{"formula": "Ti3Sn7O20", "sg": "#65", "case": "interstitial Ti", "xc": "r2SCAN with HSE06 band edges", "remark": "further charges may be stable", "transition level above valence band (+4/+3) [eV]": 2.31, "transition level below conduction band (+4/+3) [eV]": 1.40, "transition level above valence band (+3/+2) [eV]": 2.76, "transition level below conduction band (+3/+2) [eV]": 0.94}
{"formula": "4H-SiC", "sg": "P63mc", "case": "Ni on C's site, site 2a at 0 0 0.19", "xc": "HSE06", "transition level above valence band (+2/+1) [eV]": 1.65, "transition level below conduction band (+2/+1) [eV]": 1.50, "transition level above valence band (+1/0) [eV]": 1.92, "transition level below conduction band (+1/0) [eV]": 1.22, "transition level above valence band (0/-1) [eV]": 2.75, "transition level below conduction band (0/-1) [eV]": 0.39}
{"formula": "BN", "sg": "#216", "case": "substitutional Be impurity at the B site next to a substitutional Be impurity at the B site", "xc": "PBE0", "transition level above valence band (-1/-2) [eV]": 1.71}
{"formula": "MgO", "sg": "Fm-3m", "case": "Al on Mg's site next to N on O's site", "xc": "PBE0", "transition level above valence band (+2/+1) [eV]": 0.91, "transition level above valence band (+1/0) [eV]": 2.16}
{"formula": "Zr2WO4(PO4)2", "sg": "#60", "case": "missing O atom, crystallographic site 8d, x/a = 0.03, y/b = 0.17, z/c = 0.42", "xc": "r2SCAN with HSE06 band edges", "remark": "further charges may be stable", "transition level above valence band (+2/0) [eV]": 3.12, "transition level below conduction band (+2/0) [eV]": 2.15}
{"formula": "BaCl2·H2O", "sg": "Pnma", "case": "Cl vacancy, site 4c at 0.4 0.25 0.38", "xc": "r2SCAN with HSE06 band edges", "transition level above valence band (+1/0) [eV]": 5.19, "transition level below conduction band (+1/0) [eV]": 1.42, "transition level above valence band (0/-1) [eV]": 5.94, "transition level below conduction band (0/-1) [eV]": 0.68}
{"formula": "ordered Hf0.5Zr0.5O2", "sg": "#7", "case": "substitutional Ta impurity at the Hf site, ordered alloy phase", "xc": "PBE0", "remark": "some electrons of Ta_Hf(-3) may be the host's own; some electrons of Ta_Hf(-4) may be the host's own", "transition level above valence band (-3/-4) [eV]": 5.83}
{"formula": "Bi2Te3", "sg": "C2/m", "case": "interstitial Bi", "xc": "r2SCAN+rVV10 with HSE06 band edges", "remark": "further charges may be stable; From another starting structure this defect rearranged the whole cell, so a lower form exists, its energies are upper limits, and its levels may be wrong", "transition level above valence band (+3/+1) [eV]": 0.44, "transition level below conduction band (+3/+1) [eV]": 0.10, "transition level above valence band (+1/0) [eV]": 0.54, "transition level below conduction band (+1/0) [eV]": 0.00}
{"formula": "KMgP3O9", "sg": "#188", "case": "substitutional F impurity at the O site, 12l site at (0.07, 0.41, 0.12)", "xc": "r2SCAN with HSE06 band edges", "transition level above valence band (+1/-1) [eV]": 4.26, "transition level below conduction band (+1/-1) [eV]": 2.75}
{"formula": "NaCa2IO6", "sg": "#14", "case": "interstitial O", "xc": "HSE06", "transition level above valence band (+2/+1) [eV]": 0.65, "transition level below conduction band (+2/+1) [eV]": 4.24, "transition level above valence band (+1/0) [eV]": 1.20, "transition level below conduction band (+1/0) [eV]": 3.69, "transition level above valence band (0/-2) [eV]": 4.12, "transition level below conduction band (0/-2) [eV]": 0.77}
{"formula": "SrB2S4", "sg": "#14", "case": "substitutional F impurity at the S site, Wyck. 4e, frac. coords [0.27, 0.01, 0.86]", "xc": "HSE06", "transition level above valence band (+1/-1) [eV]": 2.09, "transition level below conduction band (+1/-1) [eV]": 1.73}
{"formula": "SrY2Si3O10", "sg": "#2", "case": "missing Si atom, Wyck. 2i, x/a = 0.17, y/b = 0.23, z/c = 0.04", "xc": "HSE06", "transition level above valence band (0/-2) [eV]": 2.66, "transition level below conduction band (0/-2) [eV]": 4.15, "transition level above valence band (-2/-4) [eV]": 3.72, "transition level below conduction band (-2/-4) [eV]": 3.09}
{"formula": "baddeleyite-type HfO2", "case": "substitutional Si impurity at the Hf site next to a substitutional N impurity at the O site", "xc": "HSE06", "remark": "N_O–Si_Hf(+5) can rearrange into a lower defect; N_O–Si_Hf(+4) has rearranged away from the named sites", "transition level above valence band (+5/+4) [eV]": 0.16, "transition level below conduction band (+5/+4) [eV]": 5.53}
{"formula": "CaGe4O9", "sg": "#5", "case": "substitutional Cl impurity at the O site, 4c position, (x, y, z) = (0.22, 0.67, 0.4)", "xc": "HSE06", "transition level above valence band (+1/-1) [eV]": 4.04, "transition level below conduction band (+1/-1) [eV]": 1.13}
{"formula": "CdZnSe2", "sg": "I-42d", "case": "interstitial H", "xc": "DD-RSH-CAM", "transition level above valence band (+1/-1) [eV]": 2.02, "transition level below conduction band (+1/-1) [eV]": 0.43}
{"formula": "α-Al2O3", "case": "missing O atom next to a substitutional Ga impurity at the Al site", "xc": "PBE0", "transition level above valence band (+2/0) [eV]": 3.61, "transition level above valence band (0/-1) [eV]": 7.56, "transition level above valence band (-1/-2) [eV]": 7.71}
{"formula": "Mg2GeO4", "sg": "#62", "case": "substitutional F impurity at the O site, crystallographic site 8d, x/a = 0.16, y/b = 0.52, z/c = 0.27", "xc": "r2SCAN with HSE06 band edges", "remark": "further charges may be stable", "transition level above valence band (+1/-1) [eV]": 4.22, "transition level below conduction band (+1/-1) [eV]": 1.25}
{"formula": "Ge4Se3S", "sg": "P-1", "case": "F on Se's site, site 2i at 0.3 0.81 0.85", "xc": "HSE06", "transition level above valence band (+1/-1) [eV]": 1.12, "transition level below conduction band (+1/-1) [eV]": 0.34}
{"formula": "bixbyite In2O3", "sg": "#206", "case": "substitutional Zn impurity at the In site next to a substitutional Sn impurity at the In site", "xc": "r2SCAN", "transition level above valence band (+1/0) [eV]": 0.18}
{"formula": "MgCuAs", "sg": "#129", "case": "missing Mg atom", "xc": "HSE06", "transition level above valence band (0/-1) [eV]": 0.00, "transition level below conduction band (0/-1) [eV]": 0.23, "transition level above valence band (-1/-2) [eV]": 0.02, "transition level below conduction band (-1/-2) [eV]": 0.21}
{"formula": "Hf2N2S", "sg": "#71", "case": "interstitial N", "xc": "r2SCAN with HSE06 band edges", "transition level above valence band (0/-1) [eV]": 1.02, "transition level below conduction band (0/-1) [eV]": 2.18, "transition level above valence band (-1/-3) [eV]": 2.89, "transition level below conduction band (-1/-3) [eV]": 0.32}
{"formula": "ordered CuGaTe1.5S0.5", "sg": "#5", "case": "Cu-on-Ga antisite", "xc": "r2SCAN+rVV10 with HSE06 band edges", "transition level above valence band (0/-1) [eV]": 0.14, "transition level below conduction band (0/-1) [eV]": 1.34, "transition level above valence band (-1/-2) [eV]": 0.45, "transition level below conduction band (-1/-2) [eV]": 1.03}
{"formula": "Ba3ZnPtO6", "sg": "#167", "case": "substitutional F impurity at the O site", "xc": "r2SCAN with HSE06 band edges", "transition level above valence band (+1/0) [eV]": 2.12, "transition level below conduction band (+1/0) [eV]": 2.19, "transition level above valence band (0/-1) [eV]": 2.51, "transition level below conduction band (0/-1) [eV]": 1.80}
{"formula": "Rb2Li2SiO4", "sg": "#2", "case": "missing Rb atom, Wyck. 2i, x/a = 0.03, y/b = 0.15, z/c = 0.27", "xc": "r2SCAN with HSE06 band edges", "remark": "further charges may be stable", "transition level above valence band (0/-1) [eV]": 1.46, "transition level below conduction band (0/-1) [eV]": 4.27}